Computed values

At the RPBE//r2SCAN+rVV10 level, the removal of one surface atom as GeCl2(g) on Cl-passivated Ge(111), one Cl per top Ge, with 21.7 nm⁻² O added by adsorption (1.25 nm² cell) (remark: not checked against measurements; a rebuilt layer, which a real surface needn't reach; an upper bound) shows a minimum removal energy over the sites sampled, any ligands coming from the surface of 4.14 eV.